Calculated properties

## wurtzite GaN (#186), complex of a Mg-on-Ga substitution and a Mn-on-Ga substitution, charge -1, spin 2, about Cs symmetry, nucleus: Mn with 4 N at 1.89 to 2.02 Å, part of the defect and with the most spin
DD-PBE0 on HSE06 geometries results
remark: not checked against measurements
quadrupole coupling eQVzz/h of ⁵⁵Mn: 55.7 MHz